DFT results

formula & symmetry & case & method & result \\
\hline
Mg3ZnS3Se & Pm & - & DFT (r2SCAN) & hole eff. mass (directional harmonic avg.) 0.564 m₀ \\
Pb2ZrTiO6 & Amm2 & - & revTPSS & hole eff. mass (directional harmonic avg.) 0.537 m₀ \\
lithium carbide (LiC) & Immm & -2.25% (100) biaxial strain & GLLB-SC & hole eff. mass (directional harmonic avg.) 2.613 m₀ \\
ordered Cd0.5Zn0.5S & P3m1 & - & DFT (PBE) & hole eff. mass (directional harmonic avg.) 0.417 m₀ \\
bismuth orthoniobate & Cmmm & - & WC & hole eff. mass (directional harmonic avg.) 0.371 m₀ \\
KBa4P3O & I4/mcm & - & revPBE+D3(BJ) & hole eff. mass (directional harmonic avg.) 0.850 m₀ \\
MgB2ZrO6 & R-3 & -1.5% (0001) biaxial strain & DFT (PBE) & hole eff. mass (directional harmonic avg.) 2.119 m₀; strain energy 4.579 meV/atom; mean biaxial stress (tension positive) -4.838 GPa \\
In3GaSe3S & P3m1 & -1% biaxial strain in the (0001) plane & GLLB-SC & hole eff. mass (directional harmonic avg.) 0.273 m₀ \\